Computed values

r2SCAN gives ordered Cs0.875Rb0.125 [Fm-3m, no. 225] a calculated band gap of 0.0 eV.

r²SCAN+U gives the (110) surface plane of BKNiO3 [P2_13, no. 198] a surface energy of 0.7 J/m2.